## wurtzite gallium(III) nitride, Zn–vacancy defect pair (Zn_Ga–V_N), charge 0, atom: Zn with 3 N at 1.97 Å, part of the defect
HSE06 ΔSCF on r2SCAN geometries results
remark: such values missed their lab check, which had only other elements
Zn 2p binding energy minus that of zinc substituting for gallium in charge state -1: 1.13 eV